Formula; Method; Remark; Result
Ag(001) on BaO-ended BaTiO3(001) (cubic perovskite structure); r2SCAN+rVV10; -; interfacial spacing d 3.10 angstrom
1L SnSe/Cr (110); r2SCAN+rVV10; the sheet didn't stay whole; height of the monolayer above the substrate surface 1.948 angstrom